DFT results

When phenol adsorbed on bare cubic TaN(100), distorted (coverage 0.65 per nm², intact) is calculated with rev-vdW-DF2 (remark: the thin slab distorts; the surface is metastable, as it has a lower form), the shortest bond from adsorbate C to surface Ta is 2.34 Å.